| compound | symmetry | case | functional | Hill shear modulus [GPa] | VRH Young's modulus [GPa] | C11 [GPa] | C12 [GPa] | C44 [GPa] | ν_VRH |
|---|---|---|---|---|---|---|---|---|---|
| AgLaNi4 | F-43m, No. 216 | on the lattice of LaPt4Ag | PET-OMat-S (machine-learned potential) | 6.74 | 18.49 | 44.51 | 13.65 | 3.58 | 0.371 |